Simulation summary

TbRu2B2 [#139], uniaxial strain ∥ [110]: -1.5% | HSEsol | cell volume per atom: 14 Å³ per atom
ordered Ba0.25Ca0.75Se [#65] | PBEsol+D3(BJ) (remark: doubtful: it includes the strain energy of another functional's geometry) | ΔHf: -2.0 eV atom⁻¹
Ta2ZrTiN4 [#65] | DFT (r2SCAN) | volumetric mass density: 10.81 g/cm³ | mean nearest-neighbour (NN) spacing: 2.171 angstrom | cell parameter a: 6.234 angstrom | length of lattice vector b: 8.809 angstrom | c-axis lattice parameter: 3.115 angstrom | mean distance between the tantalum site and the 6 closest atoms: 2.204 angstrom
Ba2Zn2AsSbF2 [#99] | DFT (r2SCAN) (remark: doubtful: the gap is so narrow that the bands may be crossed or inverted) | computed energy band gap: 0.1 eV
ordered In0.2Al0.8Sb [#82] | hybrid DFT (HSE06) | computed lowest direct bandgap: 1.860 eV
B5N3PAs [#44], (100)-plane biaxial strain: +1.5% | hybrid DFT (HSE06) | computed energy band gap: 1.3 eV
BAl3SbAs3 [#156] | PET-OMAD-S (machine-learned potential) | polycrystalline shear modulus in the Voigt-Reuss-Hill approximation: 31.17 GPa | polycrystalline Young's modulus (Hill): 81.28 GPa | elastic stiffness constant C11: 99.44 GPa | elastic stiffness constant C12: 51.81 GPa | elastic stiffness constant C13: 41.01 GPa | elastic stiffness constant C33: 163.0 GPa
ordered InAs0.25Sb0.75 [#156] | r2SCAN+SOC | mean density of states in a window of roughly ±0.2 eV centred on EF: 0.025 states/eV per atom
GaPS2Se2 [P1] | PBEsol+D3 (remark: doubtful: it includes the strain energy of another functional's geometry) | ΔHf: -0.4 eV atom⁻¹
AlBN2 [#156], under 2 GPa | PBEsol0 | computed energy band gap: 6.2 eV
H2MgO2 [Cm] | DFT (PBEsol) | static dielectric constant: 7; vs measured: H2MgO2 (brucite, P-3m1): static permittivity = 8.9
Zr2SnN [#166] | DFT (PBEsol) | B0: 147 GPa